| formula | system | method | remark | activation barrier (from the adsorbed state) [eV] | transition-state energy (relative to the separated reactants) [eV] | reverse barrier [eV] |
|---|---|---|---|---|---|---|
| bare α-quartz SiO2(0001), closed by siloxane bridges | etch step (*O)3SiF + HF(g) → (*O)2SiF2 + *OH (HF breaking the Si-O back bond; once the site has reacted with 1 HF), 1.44 nm² cell | RPBE//r²SCAN+rVV10 | r2SCAN+rVV10 missed its lab check on barriers | 1.23 | 1.17 | 0.73 |